Simulation summary

tetragonal Zr2TiN3 (I4/mmm, tetragonal); PBEsol; phonon-limited resistivity along the most conductive direction at 300 K 22.91 μΩ·cm; ratio of the resistivity along the least conductive direction to that along the most conductive 1.20; square-wire resistivity ρ (w = 8 nm, T = 300 K) 31.3 μΩ·cm